DFT results

ordered Sn0.5Ge0.5O2 (space group No. 113), Ag incorporated on the Sn sublattice, 1 out of 4 by GGA-PBEsol (remark: doubtful) → total magnetic moment per cell 0.500 μB, maximum site-projected spin moment 0.168 μB